[PET-OMat-S (machine-learned potential)] tetragonal NiPt5Cu4 (space group P4/mmm): shear modulus (VRH average) = 64.63 GPa, Hill-averaged Young's modulus = 174.1 GPa, elastic stiffness constant C11 = 305.2 GPa, elastic stiffness constant C12 = 124.8 GPa, elastic stiffness constant C13 = 160.1 GPa, elastic stiffness constant C33 = 218.8 GPa
[HSE03+SOC] tetragonal Hf3Ge2 (space group P4/mbm), +2.25% shear strain between [001] and [110]: near-Fermi-level density of states (DOS, window half-width ≈ 0.2 eV) = 0.542 states/eV per atom